Computed values

## Sn2AuNi2Sb2 in R-3m, (10-11) facet, film thickness 11.0 Å
DFT (PBEsol) results
D(E) averaged from about 0.2 eV below to about 0.2 eV above E_F: 0.543 states/eV per atom

## Zn5Cu4Pd, (110)-cut slab, t ≈ 8 Å, outermost Zn atoms replaced with Mg
WC results
remark: doubtful
D(E) averaged from about 0.2 eV below to about 0.2 eV above E_F: 0.371 states/eV per atom

## In2La6Sb, (10-10)-cut slab, ~8 Å thick, indexed on the ordered crystal's axes, outermost In replaced by Ga
PBEsol+SOC results
remark: doubtful
D(E) averaged from about 0.2 eV below to about 0.2 eV above E_F: 1.519 states/eV per atom

## In3ZnBa in I4mm, (100) facet, film thickness 7.1 Å
PBEsol+D3(BJ) results
remark: doubtful
D(E) averaged from about 0.2 eV below to about 0.2 eV above E_F: 0.714 states/eV per atom

## In2TeSe in R-3m, (11-20) surface, 4.2 Å film
DFT (r2SCAN) results
D(E) averaged from about 0.2 eV below to about 0.2 eV above E_F: 0.430 states/eV per atom

## HoCu2Si2 in I4/mmm
DFT (r2SCAN) results
D(E) averaged from about 0.2 eV below to about 0.2 eV above E_F: 0.534 states/eV per atom
spin polarisation near the Fermi level: -57.79 %
maximum spin magnetic moment on a single atom: 3.850 μ_B
expt.: ordered moment = 6.5 μB (for Ho, neutron diffraction)

## Zn2PtZr in F-43m, (110) facet, film thickness 4.5 Å
DFT (r2SCAN) results
D(E) averaged from about 0.2 eV below to about 0.2 eV above E_F: 0.822 states/eV per atom

## CuMg2 in Fddd, (010) facet, film thickness 8.9 Å
DFT (PBEsol) results
D(E) averaged from about 0.2 eV below to about 0.2 eV above E_F: 0.406 states/eV per atom